Computed values

| Formula | Case | Functional | Remark | Layer 5 contribution to the CBM (layers counted from the bottom) [%] | Layer 6 contribution to the CBM (layers counted from the bottom) [%] |
|---|---|---|---|---|---|
| 6-layer AbACaCAbABcBAbABcB MoS2 | stacking order: bottom → top, anions: uppercase | HSE06 on r2SCAN+rVV10 geometries | not checked against measurements | 0.00 | 0.00 |
| 6-layer AbACaCAbABcBAbABcB WS2 | stacking order: bottom → top, anions: uppercase | HSE06 on r2SCAN+rVV10 geometries | not checked against measurements | 0.00 | 0.00 |